{"formula": "H2O adsorbed on hydroxylated monoclinic HfO2(-111), with 2.3 terminal OH and 2.3 bridging OH per nm²", "case": "coverage 0.76 per nm², intact", "xc": "ωB97M-V//r2SCAN+rVV10", "remark": "not checked against measurements", "adsorption energy (negative if bound) [eV]": -1.38}
{"formula": "ZnInGaO4", "sg": "R3m", "case": "Cr on In's site, ordered model, neutral, 3 unpaired electrons", "xc": "PBEsol", "distance from Cr to O (the 4 nearest O) [Å]": 2.04, "stretching force constant between Cr and O (the 4 nearest O) [eV/Å²]": 2.8, "distance from Cr to O (the 5th to 6th nearest O) [Å]": 2.04, "stretching force constant between Cr and O (the 5th to 6th nearest O) [eV/Å²]": 2.6}
{"formula": "hydrogenated amorphous silicon carbide (SiC:H) with 42% H (modelled as Si40C44H60)", "case": "one CO molecule, at one cell's bottleneck, in a ring of 9 Si and 9 C atoms, centred 1.53 Å from the nearest atom of the undisturbed glass, closest contact C to H 1.86 Å", "xc": "r2SCAN on r2SCAN+rVV10 geometries", "remark": "not checked against measurements; the glass is a bond-switching model; for the intact gas, which may also react with the glass; a lower path may be missing", "barrier to permeation (highest point of the easiest path through the glass, relative to the free gas) [eV]": 2.15, "barrier to diffusion (highest point of the easiest path through the glass, relative to the lowest site) [eV]": 1.87}
{"formula": "Ru", "sg": "#194", "case": "atomic hydrogen adsorbed on the (0001) surface, unreconstructed, with the A step (close-packed, with a square microfacet), on the vicinal (01-19) surface with terraces 10.5 Å wide on average, between A and B steps in turn, one H per 8.1 Å of step, with H in the terrace's middle, in an hcp hollow, bonded to 3 Ru of the terrace", "xc": "PBEsol", "remark": "converged only to about 0.04 eV", "change in the work function from the clean surface's [eV]": -0.04}
{"formula": "CHC adsorbed on Rh(111)", "xc": "optB88-vdW//rev-vdW-DF2", "remark": "the same calculation in rev-vdW-DF2 missed its lab check", "formation energy (against CH4(g) and H2(g)) [eV]": 2.57}
{"formula": "low-density amorphous SiO2 network", "case": "one CO2 molecule", "xc": "transition-state theory on rev-vdW-DF2 on r2SCAN+rVV10 geometries", "remark": "not checked against measurements; the glass is a bond-switching model; may hold only below about 10^4 Pa; uncertain by an order of magnitude or more; a real film may be far more permeable; in some cells what the saddle joins is unconfirmed, or a lower path may be missing, or the top is approximate, as no saddle converged, or one of the path's saddles is unconfirmed, so the barrier may be too low", "log10 of the permeability in mol/(m s Pa) (dilute gas, 25 °C, median over 5 cells)": -13.0}
{"formula": "amorphous In-Ga-Zn oxide (In:Ga:Zn = 3:1:2)", "case": "O atom (neighbours Ga at 1.87 Å (which has 4 O), Zn at 1.98 Å (4 O), Zn at 1.99 Å (4 O), In at 2.54 Å (4 O); 3.35 Å from the defect) at an O vacancy (charge 0; the missing O was bonded to 2 In and 1 Ga; nearest metals Ga at 1.5 Å, In at 1.8 Å, In at 2.5 Å, Ga at 3.4 Å and Zn at 3.5 Å)", "xc": "r2SCAN with a full core hole", "remark": "such values missed their lab check; a learned potential made the glass", "shift of the onset of the O K-edge absorption (relative to the same atom without the defect) [eV]": -0.53, "shift of the centroid of the O K-edge absorption (relative to the same atom without the defect) [eV]": 0.10}
{"formula": "clean RuAl(110) surface", "case": "C atom (bonded to 2 O, and to Ru of the surface) of intact adsorbed CO2, coverage 1.00 per nm²", "xc": "r2SCAN ΔSCF on r2SCAN+rVV10 geometries", "remark": "its lab check passed, but had no case like this", "core-level C 1s binding energy (from the Fermi level, calibrated to one measured line) [eV]": 286.98}